Simulation summary

| Formula | System | Functional | Remark | Result |
|---|---|---|---|---|
| amorphous In-Ga-Zn oxide (In:Ga:Zn = 1:3:2) | O atom (bonded to 2 Ga and 1 Zn at 1.84 to 1.92 Å) (the higher in coupling of 2 such), defect-free, quenched sample 5 | LAK on r2SCAN geometries | such values missed their lab check; a learned potential made the glass | C_Q(¹⁷O) 4.51 MHz |
| low-density a-InGaZnO4 (ρ = 4.75 g/cm³) | O atom (bonded to 1 Ga and 2 Zn; to 1 In, 1 Ga and 2 Zn without the defect; 3.61 Å from the defect) at interstitial H (charge -1; as a hydroxyl; nearest metals Ga at 2.3 Å, Zn at 2.5 Å, Ga at 2.7 Å, Ga at 2.8 Å and Zn at 3.0 Å) | LAK on r2SCAN geometries | such values missed their lab check; a learned potential made the glass; it may ionize in a larger cell; metals trap two of the electrons, and in HSE06 such forms are almost never as stable as charge +1; includes a lasting rearrangement of the glass | C_Q(¹⁷O) 2.79 MHz |
| amorphous mixed oxide of indium, gallium and zinc in the atomic proportions 1:2:1 | O atom (bonded to 3 Ga and 1 Zn at 1.84 to 2.31 Å), defect-free, quenched sample 1 | r2SCAN with semicore states | such values missed their lab check; a learned potential made the glass | C_Q(¹⁷O) -3.35 MHz |
| amorphous mixed oxide of indium, gallium and zinc in the atomic proportions 10:1:1 | O atom (bonded to 2 In and 1 Ga; 2.76 Å from the defect) at an O vacancy holding one H (charge +1; as H on metal; the missing O was bonded to 3 In and 1 Zn; nearest metals In at 2.1 Å, In at 2.2 Å, Zn at 2.4 Å, In at 2.8 Å and In at 3.4 Å) | DFT-r2SCAN | such values missed their lab check; a learned potential made the glass | C_Q(¹⁷O) 4.33 MHz; ηQ 0.32 |
| amorphous mixed oxide of indium, gallium and zinc in the atomic proportions 3:2:1 | O atom (bonded to 1 In, 1 Ga and 1 Zn at 1.80 to 2.11 Å) (the higher in coupling of 2 such), defect-free, quenched sample 2 | HSE06 on r2SCAN geometries | such values missed their lab check; a learned potential made the glass | C_Q(¹⁷O) 4.96 MHz |
| amorphous mixed oxide of indium, gallium and zinc in the atomic proportions 2:1:1 | O atom (bonded to 2 In and 2 Zn; 3.06 Å from the defect) at an O vacancy (charge 0; the missing O was bonded to 1 In, 1 Ga and 1 Zn; nearest metals Ga at 1.5 Å, In at 1.7 Å, Zn at 2.0 Å, Ga at 3.1 Å and Zn at 3.5 Å) | LAK on r2SCAN geometries | such values missed their lab check; a learned potential made the glass | C_Q(¹⁷O) -1.61 MHz |
| amorphous mixed oxide of indium, gallium and zinc in the atomic proportions 4:1:1 | O atom (bonded to 2 In and 1 Zn; 3.67 Å from the defect) at interstitial H (charge -1; as H on metal; nearest metals In at 1.9 Å, In at 2.0 Å, Ga at 2.8 Å, In at 3.0 Å and In at 3.1 Å) | HSE06 on r2SCAN geometries | such values missed their lab check; a learned potential made the glass; usually not the lowest form at this charge | C_Q(¹⁷O) 5.67 MHz |
| amorphous In-Ga-Zn oxide (In:Ga:Zn = 2:2:1) | O atom (bonded to 1 In, 2 Ga and 1 Zn at 1.88 to 2.26 Å), defect-free, quenched sample 6 | HSE06 on r2SCAN geometries | such values missed their lab check; a learned potential made the glass; the sign means little, as η is near 1 | C_Q(¹⁷O) 3.21 MHz |
| amorphous In2O3 | O atom (bonded to 3 In; 3.18 Å from the defect) at an O vacancy holding two H (charge +2; as one H on metal and a hydroxyl; the missing O was bonded to 4 In; nearest metals In at 2.0 Å, In at 2.1 Å, In at 2.7 Å, In at 2.8 Å and In at 3.8 Å) | LAK on r2SCAN geometries | such values missed their lab check; a learned potential made the glass | C_Q(¹⁷O) 4.82 MHz |
| amorphous mixed oxide of indium, gallium and zinc in the atomic proportions 3:1:1 | O atom (bonded to 2 In and 2 Zn; 2.69 Å from the defect) at an O vacancy holding one H (charge +1; as H on metal; the missing O was bonded to 2 In and 1 Zn; nearest metals In at 1.8 Å, Zn at 1.9 Å, In at 2.1 Å, In at 3.3 Å and Zn at 3.4 Å) | HSE06 on r2SCAN geometries | such values missed their lab check; a learned potential made the glass; includes a lasting rearrangement of the glass | C_Q(¹⁷O) -2.41 MHz |
| amorphous In-Ga-Zn oxide (In:Ga:Zn = 2:1:2) | O atom (bonded to 2 In, 1 Ga and 1 Zn; 3.47 Å from the defect) at an O vacancy holding one H (charge -1; as H on metal; the missing O was bonded to 2 In and 2 Zn; nearest metals In at 2.2 Å, In at 2.2 Å, Zn at 2.5 Å, Zn at 2.9 Å and Zn at 3.0 Å) | HSE06 on r2SCAN geometries | such values missed their lab check; a learned potential made the glass; it may ionize in a larger cell; metals trap two of the electrons, and in HSE06 such forms are almost never as stable as charge +1; includes a lasting rearrangement of the glass | C_Q(¹⁷O) -1.10 MHz |
| amorphous In-Ga-Zn oxide (In:Ga:Zn = 5:1:6) | O atom (bonded to 1 In and 3 Zn; 2.57 Å from the defect) at interstitial H (charge -1; as H on metal; nearest metals Zn at 1.9 Å, In at 2.0 Å, In at 2.2 Å, Zn at 3.2 Å and Ga at 3.3 Å) | DFT-r2SCAN | such values missed their lab check; a learned potential made the glass; usually not the lowest form at this charge | C_Q(¹⁷O) -2.82 MHz; ηQ 0.33 |
| amorphous In-Ga-Zn oxide (In:Ga:Zn = 4:2:3) | O atom (bonded to 1 Ga and 2 Zn; 2.89 Å from the defect) at interstitial H (charge -1; as a hydroxyl; nearest metals Zn at 2.3 Å, Ga at 2.5 Å, Zn at 2.6 Å, In at 2.8 Å and Zn at 2.9 Å) | LAK on r2SCAN geometries | such values missed their lab check; a learned potential made the glass; it may ionize in a larger cell; metals trap two of the electrons, and in HSE06 such forms are almost never as stable as charge +1; includes a lasting rearrangement of the glass; the sign means little, as η is near 1 | C_Q(¹⁷O) 4.16 MHz |
| a-InZnO (In:Zn = 1:2) | O atom (bonded to 2 In and 2 Zn; 2.99 Å from the defect) at an O vacancy holding two H (charge +2; as one H on metal and a hydroxyl; the missing O was bonded to 2 In and 2 Zn; nearest metals Zn at 2.0 Å, In at 2.1 Å, In at 2.6 Å, Zn at 3.0 Å and Zn at 3.0 Å) | HSE06 on r2SCAN geometries | such values missed their lab check; a learned potential made the glass | C_Q(¹⁷O) -3.84 MHz |
| amorphous Ga-Zn oxide (Ga:Zn = 5:1) | O atom (bonded to 3 Ga; to 4 Ga without the defect; 3.34 Å from the defect) at an O vacancy holding one H (charge +1; as H on metal; the missing O was bonded to 2 Ga and 1 Zn; nearest metals Ga at 1.9 Å, Ga at 2.0 Å, Ga at 3.2 Å, Ga at 3.3 Å and Zn at 3.5 Å) | HSE06 on r2SCAN geometries | such values missed their lab check; a learned potential made the glass | C_Q(¹⁷O) -3.38 MHz |